Computed values

| compound | space group | method | lattice constant a [Å] | lattice constant c [Å] |
|---|---|---|---|---|
| rhombohedral SnSSe | R3m | r2SCAN | 7.566 | 18.48 |